Calculated properties

When substitutional Sb on the N site in wurtzite aluminium nitride (charge -1, spin 1/2, about Cs symmetry, nucleus: Al with 4 N at 1.86 to 1.93 Å and 1 Al at 2.63 Å, 2.63 Å from the atom with the most spin, mean of 2 alike) is calculated with PBEsol on HSE06 geometries, the quadrupole coupling eQVzz/h of ²⁷Al is 2.92 MHz and the net spin on the atom (in its Voronoi cell) is 0.085 electrons.